Calculated properties

Boltzmann equation in PET-MAD, on a structure that the potential relaxed and DFT didn't predicts that tetragonal Ge1 Sn2 in P43212 (temperature: 300) has a mean lattice thermal conductivity κ_L at 300 K (BTE, machine learning potential) of 5.27 W/mK, a largest principal value of the lattice thermal conductivity tensor at 300 K (machine learning interatomic potential, phonon BTE) of 5.92 W/mK, a lattice thermal conductivity along the least conductive direction at 300 K (BTE, machine-learned potential) of 3.99 W/mK, an anisotropy factor κ_lat(max)/κ_lat(min) at T = 300 K from the BTE with MLIP force constants of 1.48, a κ_L,avg (300 K, isotopically pure, BTE, MLIP) of 5.35 W/mK and a mean ratio of phonon linewidth to phonon frequency at 300 K from the Boltzmann equation with MLIP force constants of 1.34 %.